First-principles data

| Compound | Space group | System | Theory | Remark | Surface energy σ [J/m^2] |
|---|---|---|---|---|---|
| (100)-oriented CuNiNb$_6$ surface | I4/mmm | 11.6 Å thick film | HSE06 | doubtful: it includes the strain energy of another functional's geometry | 2.29 |
| (010)-oriented Cu$_2$MgSiSSe$_3$ surface | Cm | 7.9 Å thick film | SCAN+rVV10 | doubtful: it includes the strain energy of another functional's geometry | 0.70 |
| (110)-oriented GaPdY$_2$ surface | P4/mmm | 9.9 Å thick film | r2SCAN+SOC | - | 1.12 |
| Zr3Fe | Cmcm | (100) surface, 4.9 Å film | EAM (force field) | - | 1.99 |
| (010)-oriented PdRh$_5$Mn$_6$ surface | Cmmm | 6.4 Å thick film | HSE06 | doubtful: it includes the strain energy of another functional's geometry | 1.85 |
| (001)-oriented GaAuZr surface | Pnma | 11.8 Å thick film | PET-OMat-S (machine-learned potential) | - | 1.62 |
| (100)-oriented Bi$_2$Ti$_2$Sr$_2$OF$_2$ surface | I4/mmm | 8.1 Å thick film | BEEF-vdW | doubtful: it includes the strain energy of another functional's geometry | 0.82 |
| (11$\bar{2}$0)-oriented Sc$_2$AsTe surface | P6$_3$/mmc | 7.8 Å thick film | PBEsol | - | 1.17 |
| (0001)-oriented Ni$_3$Nb surface | R$\bar{3}$m | 12.8 Å thick film | PET-OMat-S (machine-learned potential) | - | 2.02 |
| (101)-oriented Fe$_4$Mo surface | I4/mmm | 8.4 Å thick film | PBEsol | - | 3.05 |
| (10$\bar{1}$0)-oriented AgRh$_2$Sr$_6$ surface | P$\bar{3}$1m | 12.7 Å thick film | PET-OMat-S (machine-learned potential) | - | 0.44 |
| (11$\bar{2}$0)-oriented LuFrS$_2$ surface | P6$_3$/mmc | 6.0 Å thick film | PBEsol | - | 0.61 |
| (010)-oriented orthorhombic ytterbium trifluoride surface | - | 6.8 Å thick film | PBEsol | - | 0.45 |
| (110)-oriented AlIn$_2$As$_3$ surface | Cmc2$_1$ | 4.1 Å thick film | optB88-vdW | doubtful: it includes the strain energy of another functional's geometry | 0.54 |
| (11$\bar{2}$0)-oriented Sc$_3$C surface | R$\bar{3}$m | 4.9 Å thick film | MACE-MPA-0 (machine-learned potential) | - | 1.39 |
| CoMoP2 | P63/mmc | (11-20) surface, 8.2 Å film | HSE12 | doubtful: it includes the strain energy of another functional's geometry | 2.76 |